Simulation summary

HSE06 on r2SCAN+rVV10 geometries gives Zn-doped wurtzite Al0.67Sc0.33N with 6.25% cation substitution and compensating N vacancies on 2.08% of N sites (stress-free, one quasi-random Al29Sc16Zn3N47 cell, uniform polarization reversal through the layered hexagonal structure) (remark: not checked against measurements) a switching barrier of 90.7 meV per formula unit.